Q: What does HSEsol+SOC give for trigonal InSbSn (P3m1)?
A: The incompressibility is 42 GPa.